Within DFT-PBEsol, Si2As2O in No. 36 is found to have a volumetric mass density of 3.733 g cm⁻³, a ⟨dNN⟩ of 1.944 Å, an a-axis length of 10.40 Å, a lattice constant b of 6.313 Å, a unit-cell parameter c of 6.018 Å and a mean bond length between the As site and its 3 nearest neighbours of 2.373 Å.

Within DFT-PBEsol, Ga4SbAs3 in P-43m is found to have a volumetric mass density of 5.376 g cm⁻³, a ⟨dNN⟩ of 2.490 Å, an a-axis length of 5.781 Å and a mean bond length between the Sb site and its 4 nearest neighbours of 2.587 Å.